Calculated properties

formula & system & method & remark & result \\
\hline
interstitial Cl in a non-crystalline In-Ga-Zn mixed oxide (In:Ga:Zn = 1:2:1 by moles of metal) & at a site where it relaxes in charge state -1 to a chloride ion with one Cl–Ga bond of 2.32 Å and two Cl–Zn bonds of 2.70 and 2.79 Å, Fermi level at the CBM, relative to ½Cl2 & DD-PBE0 & a learned potential made the glass; not checked against measurements; one site in one model & formation energy (charge -1) -1.10 eV \\
oxygen interstitial (O_i) in amorphous Ga-Zn oxide with Ga:Zn = 1:5 & at a site where it rests at charge 0 as a peroxide ion, with O bonded to Zn at 1.93 Å, Zn at 1.95 Å, and O bonded to Zn at 1.95 Å, Ga at 1.98 Å, Fermi level at the conduction band minimum, against ½O2 & HISS & a learned potential made the glass; not checked against measurements, and a related check on crystals missed; a single hole may be bound too weakly; one site in one model & formation energy (charge -1) 0.02 eV \\
AlI2 on Al/Ni-terminated NiAl(110) & - & optB88-vdW//rev-vdW-DF2 & the same calculation in rev-vdW-DF2 missed its lab check; some starts fell apart, so it may be short-lived & formation energy (against Al(s), HI(g) and H2(g)) -3.60 eV \\
near-interface V_O, SiO2 on Si-strained Si0.75Ge0.25(110) & interface 2, 5.5 Å into a-SiO2, site CN = 2 (Si), ε_F at VBM of Si0.75Ge0.25, μ set by the O2 molecule & r²SCAN & one site in one model; not converged with the cell's size; not checked against measurements & formation energy (charge +2) 9.02 eV \\
oxygen interstitial (O_i) in amorphous In-Zn oxide with In:Zn = 1:1 & site with a peroxide configuration at q = 0, one O bonded to two In (2.16, 2.16 Å), the other to Zn (2.01 Å) and In (2.23 Å), E_F at the CBM, referenced to ½O2 & HSE06 & a learned potential made the glass; not checked against measurements, and a related check on crystals missed; one site in one model & formation energy (charge 0) 0.67 eV; formation energy (charge -2) -0.32 eV \\
CH3CH(CH)CH3 adsorbed on an aluminum-terminated γ-TiAl(110) slab & - & RPBE//rev-vdW-DF2 & the same calculation in rev-vdW-DF2 missed its lab check & formation energy (against CH4(g) and H2(g)) 3.83 eV \\
cyclo[C(CH2CH3)CH2CHCHCHCH](ads) on Ru(10-15) & - & optB88-vdW//rev-vdW-DF2 & the same calculation in rev-vdW-DF2 missed its lab check & formation energy (against CH4(g) and H2(g)) 4.74 eV \\
Pt(CH3)3* on Pt(111) & - & rev-vdW-DF2 & this method missed its lab check & formation energy (against Pt(s), CH4(g) and H2(g)) 1.71 eV \\
interstitial F in amorphous In-Ga-Zn oxide (In:Ga:Zn = 1:3:6) & at a site where it rests at charge -1 as a fluoride ion, with F bonded to Zn at 2.06 Å, Ga at 2.17 Å, Zn at 2.19 Å, Zn at 2.37 Å, Fermi level at the conduction band minimum, against ½F2 & HSE06 (relaxed in HSE06) & a learned potential made the glass; not checked against measurements; one site in one model & formation energy (charge -1) -2.95 eV \\
F_O in amorphous In-Ga oxide (In:Ga = 1:2) & E_F at CBM, vs. ½F2 and ½O2, original O-site coordination: 1 Ga (1.78 Å) + 2 In (2.05, 2.12 Å) & HSE06 & a learned potential made the glass; not checked against measurements; one site in one model & formation energy (charge +1) -0.55 eV \\
interstitial O2 molecule in amorphous In-Ga-Zn oxide (In:Ga:Zn = 1:1:4) & void-edge site that at charge 0 holds triplet O2 bound end-on to Zn, O–Zn = 2.44 Å, distal O not bonded to a metal, Fermi energy at the conduction band bottom, O2 gas as reference & HISS & a learned potential made the glass; not checked against measurements, and a related check on crystals missed; without dispersion; one site in one model & formation energy (charge 0) 1.03 eV; formation energy (charge -1) -0.53 eV; formation energy (charge -2) -1.38 eV \\
Zn(acac) adsorbed on Rh(111) & acac: acetylacetonate & r2SCAN+rVV10//rev-vdW-DF2 & the same calculation in rev-vdW-DF2 missed its lab check; the slab's lower magnetic state isn't used & formation energy (against Zn(s), CH4(g), H2O(g) and H2(g)) 3.83 eV \\
CHCHNH adsorbed on Ni/Si-terminated NiSi(010) (axes b < a < c) & - & rev-vdW-DF2 & this method missed its lab check & formation energy (against CH4(g), NH3(g) and H2(g)) 1.41 eV \\
nitrogen-on-oxygen substitutional defect in amorphous indium-gallium-zinc oxide (In:Ga:Zn molar ratio of 1:3:2) & O site with bonds to Ga (1.82, 1.83 Å) and Zn (1.99 Å) before defect formation, ε_F at the CBM, μ = ½E(N2) and ½E(O2) & HISS & a learned potential made the glass; not checked against measurements, and a related check on crystals missed; a single hole may be bound too weakly; one site in one model & formation energy (charge 0) 4.79 eV \\
Mo(CH3C(O)CC(CH3)O)(acac)2 adsorbed on Mo(110) & acac: acetylacetonate & RPBE//rev-vdW-DF2 & the same calculation in rev-vdW-DF2 missed its lab check; some starts fell apart, so it may be short-lived & formation energy (against Mo(s), CH4(g), H2O(g) and H2(g)) 16.95 eV \\
Ta(N(CH3)2)3(NH) adsorbed on N-terminated ε-TaN(10-11) & - & optB88-vdW//rev-vdW-DF2 & the same calculation in rev-vdW-DF2 missed its lab check & formation energy (against Ta(s), CH4(g), NH3(g) and H2(g)) -0.53 eV \\